Computed values

Formula	Space group	System	Theory	Remark	Result
Ti5Co	P63/mmc	(10-10) surface, 9.4 Å film	WC	-	density of states within about 0.2 eV of the Fermi level 1.180 states/eV per atom
PtGaSi	P4/nmm, tetragonal	-	HISS	-	density of states within about 0.2 eV of the Fermi level 0.299 states/eV per atom
Zr3TiN4	I4/mmm	-	HSE06	-	density of states within about 0.2 eV of the Fermi level 0.315 states/eV per atom
Hf2RuAu6	C2/m, monoclinic	(100) face, 12.0 Å thick film	PBEsol	-	density of states within about 0.2 eV of the Fermi level 0.469 states/eV per atom
ordered W0.5Mo0.5Al	P4mm, tetragonal	(110) face, 9.1 Å thick film	PBEsol	-	density of states within about 0.2 eV of the Fermi level 0.512 states/eV per atom
CaMg5La4	P4/mmm, tetragonal	(101) face, 15.4 Å thick film	r2SCAN+D3(BJ)	-	density of states within about 0.2 eV of the Fermi level 0.973 states/eV per atom
Ru3Ni	P-6m2, hexagonal	-	EV93	-	density of states within about 0.2 eV of the Fermi level 0.987 states/eV per atom; mean Fermi velocity 3.963 10⁵ m/s
MgIrP	Pnma, orthorhombic	(100) face, 6.4 Å thick film	HSE06	-	density of states within about 0.2 eV of the Fermi level 0.434 states/eV per atom
TiRuRhAl	F-43m	(110) surface, 6.4 Å film	HSE06	-	density of states within about 0.2 eV of the Fermi level 0.337 states/eV per atom
Au4Ag5	I4/mmm, tetragonal	(110) face, 6.1 Å thick film	TASK	doubtful: the k-mesh, or the interpolation on it, may be too coarse	density of states within about 0.2 eV of the Fermi level 0.295 states/eV per atom
ordered CoGa0.8Al0.2	P4/mmm, tetragonal	-	PBEsol	-	density of states within about 0.2 eV of the Fermi level 0.618 states/eV per atom
AuCu4	Immm, orthorhombic	(010) face, 5.3 Å thick film	LDA	-	density of states within about 0.2 eV of the Fermi level 0.297 states/eV per atom
NbWMoSe6	Cm	-	r2SCAN+D3(BJ)-ATM	-	density of states within about 0.2 eV of the Fermi level 0.395 states/eV per atom
MgCu2	P63/mmc	(10-10) surface, 8.5 Å film	r2SCAN	-	density of states within about 0.2 eV of the Fermi level 0.380 states/eV per atom
PdAg	P-6m2, hexagonal	(11-20) face, 8.4 Å thick film	PBEsol	doubtful	density of states within about 0.2 eV of the Fermi level 0.760 states/eV per atom
Pd4Cu3In2	C2/m	(010) surface, 4.0 Å film	HISS	-	density of states within about 0.2 eV of the Fermi level 0.379 states/eV per atom